First-principles data

Within r²SCAN, AlGa4YAs6 (P3m1) is found to have a cell volume per atom of 24.4 Å³ per atom.
Within mBEEF, RuCaBa2S6 (I4/m) is found to have a formation energy per atom of -1.34 eV per atom.